Simulation summary

We ran r²SCAN on an unsupported (111) film with a thickness of 1.11 nm, made of Ir (iridium) (space group Fm-3m, No. 225) (5 atomic layers, with 7.8 H atoms/nm² adsorbed in an ordered layer on the top face, 300 K, current along [1-21]) (remark: not checked against measurements) and found that its ballistic conductance per width is 20.9 G₀/nm, its ballistic conductance per cross-sectional area is 1.46 ×10¹⁵ S/m², its ratio to the bulk's ballistic conductance per area is 0.734 and its ratio to the bulk's conductivity (at the same constant relaxation time) is 0.569.